Calculated properties

Ru(0001) with no preadsorbed species, band of the C-C stretch of CH3 bonded to C (mixed with the symmetric N-C stretch of CH bonded to two C and N; Ru-N stretch of N bonded to two C and Ru; the 4th highest in wavenumber of 4 such; one mode per cell) at the reacting site after the step SiH3(NiPr2) → SiH3* + NiPr2*, cell covering 1.0 square nanometres
functional: rev-vdW-DF2
remark: such values missed their lab check in r2SCAN+rVV10; the product may have lower forms
harmonic wavenumber: 761 cm-1

prereaction complex for the ligand exchange TiH₃Br(g) + AlH₃(g) → TiH₄(g) + AlH₂Br(g), singlet spin state
functional: PW6B95-D3(BJ)//ωB97X-D3(BJ)
remark: not checked against measurements
enthalpy at 298 K relative to the separated reactants: -194.4 kJ/mol

reaction AlH(CH3)2* → AlH(CH3)* + CH3* on Al-terminated RuAl(100) precovered with 2.5 (EtCp) per nm², 1.61 nm² of surface per periodic cell
functional: r²SCAN+rVV10//rev-vdW-DF2
remark: the same calculation in rev-vdW-DF2 missed its lab check on clean surfaces' barriers; the barrier may be too high, as the path starts above the reactants' lowest state; the layer rearranges into a higher form than its reference, and a lower one may exist; the search may have missed a lower arrangement of the layer; the barrier may be too low, as DFT didn't follow the whole path; the clean surface's cell may differ in width
energy of the transition state less that on the clean surface, both relative to the gas: 1.97 eV

reaction AlH3(N(CH3)3)* → AlH3* + N(CH3)3* on Al/Sc-terminated Al3Sc(111) precovered with 2.5 (MeCp) per nm², 2.03 nm² of surface per periodic cell
functional: rev-vdW-DF2
remark: the surface itself rearranges; the layer rearranges into a higher form than its reference, and a lower one may exist; may include a further rebuilding of the surface
Al-N distance in the transition state (breaking bond): 2.83 Å
magnitude of the transition state's imaginary frequency (rigid slab): 37 cm-1
net Bader charge on the adsorbate in the transition state: -0.48 e
zero-point correction to the forward barrier: -0.06 eV

protonolysis reaction WO₂(OH)Cl(g) + H₂O(g) → WO₂(OH)₂(g) + HCl(g)
functional: CCSD(T)//ωB97X-D3(BJ)
remark: the same calculation in ωB97M-V missed its lab check on transition metals' reaction enthalpies
reaction enthalpy at 298 K: 19.7 kJ/mol

amorphous In-Ga-Zn oxide (In:Ga:Zn = 4:2:3), H atom (neighbours Zn at 1.57 Å (which has 3 O), In at 2.16 Å (5 O); nearest O at 2.81 and 2.98 Å) at an O vacancy holding one H (charge 0; as H on metal; the missing O was bonded to 3 In and 1 Zn; nearest metals In at 1.9 Å, In at 2.4 Å, Zn at 2.5 Å, In at 2.6 Å and Zn at 3.6 Å)
functional: HSE06 on r²SCAN geometries
remark: not checked against measurements; a learned potential made the glass; it may ionize in a larger cell; this form is never the stable one in HSE06
isotropic ¹H hyperfine coupling: 86 MHz
principal ¹H hyperfine value (smallest in size): 81.0 MHz
principal ¹H hyperfine value (middle in size): 82.0 MHz
principal ¹H hyperfine value (largest in size): 94.0 MHz

Si-I, substitutional nitrogen complexed with oxygen in an interstitial position, total spin moment of 1 μB in the 0 charge state and 0 μB in the -1 charge state
functional: HSE06 + one-dimensional multiphonon theory
remark: from an extrapolated curve; other routes probably dominate; such values missed their lab check badly, and real capture can be far faster
direct multiphonon capture cross-section at 300 K (hole capture at charge -1): 1.8e-18 cm²
direct multiphonon capture cross-section at 150 K (hole capture at charge -1): 2.6e-20 cm²
direct multiphonon capture cross-section at 450 K (hole capture at charge -1): 2e-17 cm²
direct multiphonon capture coefficient at 300 K (hole capture at charge -1): 2.7e-11 cm³/s
activation energy of the capture cross-section near 300 K (hole capture at charge -1): 0.16 eV

reaction Rh(acac)(cod)* → Rh(acac)* + cod* on Rh(211) precovered with 4.5 Si per nm², 1.78 nm² cell, acac: acetylacetonate, cod: 1,5-cyclooctadiene
functional: rev-vdW-DF2
remark: this method missed its lab check on clean surfaces' barriers; the clean surface was searched harder than the layer; DFT didn't follow the whole path; it binds differently on the clean surface
energy of the transition state less that on the clean surface, both relative to the gas: 0.75 eV

Si₀.₅Ge₀.₅ (100) (2×1) dimer-reconstructed surface, one H per dimer atom, with 13.1 extra O/nm², recoil ejection of Si(OH)2 from the surface, recoil: 12.34 eV to whole Si(OH)₂, direction: outward normal, Si-O bonds to surface: 2, depth of group's Si below highest atom: 1.80 Å, cell: 1.22 nm², temperature: 0 K, one trajectory
functional: r²SCAN molecular dynamics
gain in potential energy (at 8.46 fs): 1.97 eV
gain in potential energy (at 19.42 fs): 4.85 eV
gain in potential energy (at 34.04 fs): 6.75 eV
gain in potential energy (at 57.27 fs): 6.93 eV
gain in potential energy (at 102.44 fs): 8.80 eV

Si vacancy decorated with 4 H atoms near the interface of Si₃N₄ on Si(001), at a depth of 3.8 Å in the Si from interface 1
functional: r2SCAN meta-GGA
remark: one site in one model; this method missed its lab check
Si-H bond length (charge state 0): 1.487 Å
harmonic Si-H stretch wavenumber (charge state 0): 2186 cm-1
anharmonic Si-H stretch wavenumber (charge state 0): 2112 cm-1
harmonic Si-D stretch wavenumber (charge state 0): 1573 cm-1
anharmonic Si-D stretch wavenumber (charge state 0): 1535 cm-1

cubic GaAs, tellurium replacing arsenic complexed with a gallium vacancy defect, Q = -1, S = 1/2, point group ~Cs
functional: PBEsol on HSE06 geometries
remark: sensitive to the k-mesh
net spin on all the As atoms: 0.82 electrons
net spin on all the Ga atoms: 0.17 electrons
net spin on all the Te atoms: 0.01 electrons

amorphous InGaO_x (In/Ga = 1/1), Ga atom (bonded to 4 O; 3.95 Å from the defect) at an O vacancy holding one H (charge -1; as H on metal; the missing O was bonded to 2 In and 1 Ga; nearest metals Ga at 1.9 Å, In at 2.3 Å, In at 2.5 Å, In at 3.6 Å and Ga at 3.7 Å)
functional: r2SCAN meta-GGA
remark: not checked against measurements; a learned potential made the glass; it may ionize in a larger cell; metals trap two of the electrons, and in HSE06 such forms are almost never as stable as charge +1; without the cell's charged background, about 0.2 eV higher per unit of positive charge; with the core hole its sign may differ
initial-state Ga 1s binding-energy shift (relative to its element's mean in the defect-free film): 0.07 eV
initial-state Ga 1s binding-energy shift (relative to the same atom without the defect): -0.11 eV

reaction Ir(EtCp)(cod)* → Ir(cod)* + (EtCp)* on Ir(211) precovered with 7.7 NH per nm², 1.82 nm² cell, cod: 1,5-cyclooctadiene
functional: RPBE//rev-vdW-DF2
remark: the saddle has no imaginary mode on a rigid slab; any barrier to entering the layer is left out; DFT didn't follow the whole path
energy of the transition state relative to the gas-phase reactant: 2.44 eV

Pt(111) slab with a p(2×2) array of O adatoms in threefold fcc positions (¼ monolayer), C atom (in C8H10O2Ru; bonded to 3 C and Ru; one of 2 alike) of the adsorbed product of the step Ru(dmbd)(CO)3 → Ru(dmbd)(CO)2* + CO* (dmbd = 2,3-dimethylbutadiene), adsorbed at a surface density of 0.94 × 10¹⁴ per cm²
functional: RPBE ΔSCF on r²SCAN+rVV10 geometries
remark: its lab check passed, but had no case like this; the program warned about the relaxation's electronic state; the product may have lower forms
core-level C 1s binding energy (from the Fermi level, calibrated to one measured line): 284.71 eV

wet-etch step in which aqueous HF₂⁻ breaks the Ge-Si bond of the SiGe cluster model GeH₂(SiH₃)-SiH₃, 1 explicit waters beyond the reactants, c(etchant) = 1 mol/L, direct, no adduct
functional: LC-ωPBE-D3(BJ)/SMD//B3LYP-D4
remark: this method missed its lab check; the change with temperature is unreliable; with so few waters the barrier may be far off; ωB97M-V's barriers for Ge and SiGe are far above those from measured etch rates
log10 of the Eyring rate per bond in s⁻¹ (80 °C, 1 mol/L of etchant): -13.3

the aqueous cleavage of the Si-Si bond of SiH2(SiH3)-SiH3 (a cluster model of silicon) by HF2⁻, 6 further explicit waters, etchant at 1 mol/L, associative path
functional: ωB97M-V/SMD//B3LYP-D4
remark: this method missed its lab check
electronic energy of the product complex relative to the separated reactants: -103.0 kJ/mol